Calculated properties

- monoclinic hafnium(IV) oxide (P2₁/c, No. 14), sulfur substitutional on oxygen complexed with a carbon substitutional on oxygen (S_O–C_O), charge +1, spin 1/2, on the O site with 3 Hf at a mean 2.08 Å and the O site with 3 Hf at a mean 2.08 Å, about C1 symmetry: DD-PBE0 on HSE06 geometries N↑ − N↓ summed over all C atoms 0.62 electrons, N↑ − N↓ summed over all Hf atoms 0.11 electrons, N↑ − N↓ summed over all O atoms 0.15 electrons, N↑ − N↓ summed over all S atoms 0.11 electrons
- missing O atom near the interface of an Al₂SiO₅ film on GaN(0001), 0.8 Å into the amorphous Al2SiO5 from interface 1, the Ga face, (0001), of GaN against Al2SiO5, total charge 0, reaction: the O vacancy + H2 → 2 H on its cations: r2SCAN + transition-state theory with a kT/h prefactor (remark: one path at one site in one model; the reactants have a lower arrangement; not checked against measurements) log10 of the zero-point-energy-corrected forward reaction frequency in Hz (s⁻¹) at 125 °C 9.1, log10 of the zero-point-energy-corrected forward reaction frequency in Hz (s⁻¹) at 400 °C 10.9